Simulation summary

According to PET-OMat-S (machine-learned potential), a two-dimensional crystal of CdNiTiTe4 (+1% biaxial strain in its plane) has an energy difference ΔE with respect to the unstrained lattice of 0.982 meV atom⁻¹ and a mean normal membrane stress (tension positive) of 0.860 N/m.